Task: estimate the DFT-PBEsol result for the band of the Si-H stretch of SiH bonded to three Si (3 modes per cell) at the reacting site after the step Si-H* + SiCl4 → Si-SiCl3* + HCl on Si(100)-(2×1), with one H on each dimer atom (1.2 nm² cell) (remark: the product may have lower forms).
Answer: harmonic wavenumber (intensity-weighted mean) 2115 cm-1

Task: estimate the r2SCAN+rVV10 result for the band of the skeletal bend at CH bonded to two C and Hf (the lower in wavenumber of 2 such; 2 modes per cell) at the reacting site after the step O-Hf(C5H5)(NMe2)2* → O-HfH(C5H5)(NMe2)* + MeN=CH2 (earlier: HfCp(NMe2)3 binds at O-H and loses NMe2 as HNMe2) on Q³ α-cristobalite SiO2(101) surface (4.9 SiOH nm⁻²) (in-plane cell area of 1.6 nm²) (remark: such values missed their lab check in r2SCAN+rVV10; the product may have lower forms).
Answer: harmonic wavenumber (intensity-weighted mean) 628 cm-1 and harmonic wavenumber with D in place of H 554 cm-1